NNb2 (P-31m), dissolved Pd, element-rich limits at μ_i = μ_i(pure element) or where a vacancy formation energy reaches zero, other compounds neglected / RPBE on r2SCAN geometries (remark: the same calculation in r2SCAN missed its lab check) / equilibrium activation energy of diffusion by Nb vacancies, from its most stable site (Nb-rich) 5.39 eV / equilibrium activation energy of diffusion by Nb vacancies, from its most stable site (N-rich) 4.17 eV
CNb (Fm-3m), dissolved Pt, element-rich limits at μ_i = μ_i(pure element) or where a vacancy formation energy reaches zero, other compounds neglected / optB86b-vdW on r2SCAN geometries (remark: the same calculation in r2SCAN missed its lab check; this route is in doubt) / equilibrium activation energy of diffusion by Nb vacancies, from its most stable site (Nb-rich) 7.67 eV / equilibrium activation energy of diffusion by C vacancies, from its most stable site (Nb-rich) 3.09 eV / equilibrium activation energy of diffusion by Nb vacancies, from its most stable site (C-rich) 7.30 eV / equilibrium activation energy of diffusion by C vacancies, from its most stable site (C-rich) 3.22 eV
NbSi2 (P6222), dissolved W, rich limits set by the pure elements or spontaneous vacancies, ignoring other compounds / DFT (r2SCAN) (remark: this method missed its lab check) / equilibrium activation energy of diffusion by Nb vacancies, from its most stable site (Nb-rich) 9.22 eV / equilibrium activation energy of diffusion by Nb vacancies, from its most stable site (Si-rich) 7.62 eV
NbN (P-6m2), dissolved Ag, rich limits set by the pure elements or spontaneous vacancies, ignoring other compounds / optB86b-vdW on r2SCAN geometries (remark: the same calculation in r2SCAN missed its lab check) / equilibrium activation energy of diffusion by Nb vacancies, from its most stable site (Nb-rich) 5.83 eV / equilibrium activation energy of diffusion by Nb vacancies, from its most stable site (N-rich) 3.16 eV